Calculated properties

Ti4MnBi2 intermetallic in I4/mcm, (101) surface, d_slab = 8.9 Å | PBEsol | work function 3.98 eV
yttrium nickel phosphide YNiP2 in I-4m2, (100) surface, d_slab = 5.7 Å | r²SCAN+rVV10 | work function 3.94 eV
titanium silicide Ti2Si in P-62m, (10-10) surface, d_slab = 5.9 Å | HSE06 | work function 3.98 eV
Pb3Sn2SeTe4 in Imm2, (100) surface, 6.7 Å film | r2SCAN | work function 4.26 eV
calcium scandium hafnium arsenide Ca3Sc2HfAs6 in C2/m, (010) surface, d_slab = 5.9 Å | HISS (remark: doubtful: this k-mesh is coarse for a metal) | work function 4.12 eV
NbRhAu in I4mm, (110) surface, 9.5 Å film | r²SCAN+SOC | work function 4.84 eV
cesium gallium phosphide CsGaP in Immm, (100) surface, d_slab = 5.8 Å | r²SCAN+D3(BJ)-ATM+SOC (remark: doubtful: the run may have ended in a false, metastable or unconverged electronic or spin state) | work function 3.08 eV
Ti6MoCu intermetallic in I4/mmm, (100) surface, d_slab = 6.4 Å | r2SCAN | work function 4.12 eV
Fe3Ni intermetallic in R-3m, (0001) surface, d_slab = 4.0 Å | HSE06 | work function 3.68 eV
MgPd3Cu2 intermetallic in P-3m1, (10-10) surface, d_slab = 11.1 Å | r2SCAN (remark: doubtful: the k-mesh, or the interpolation on it, may be too coarse) | work function 4.52 eV
ZrRuAl intermetallic in Cmcm, (100) surface, d_slab = 6.1 Å | r²SCAN+SOC | work function 4.15 eV
Ag2BrCl3 in Pm, sheet, 2 layers | HSE06+D3(BJ) (remark: doubtful) | work function 7.20 eV